First-principles data

According to r2SCAN-D4//ωB97X-D3(BJ), the gas-phase conversion of InCl3 to In(SiCl3)Cl2 via silylation by Si2Cl6 with release of SiCl4 (remark: not checked against measurements) has a H(products) − H(reactants) at 298 K of -22.3 kJ/mol.
At the ωB97M-V//ωB97X-D3(BJ) level, the gas-phase protolysis SnCl4 + HBr → SnBrCl3 + HCl shows a H(products) − H(reactants) at 298 K of -13.6 kJ/mol, a Gibbs free energy of reaction at 100 °C and 1 bar of -17.0 kJ/mol, a Gibbs free energy of reaction at 200 °C and 1 bar of -17.7 kJ/mol, a Gibbs free energy of reaction at 300 °C and 1 bar of -18.4 kJ/mol and a Gibbs free energy of reaction at 400 °C and 1 bar of -19.1 kJ/mol.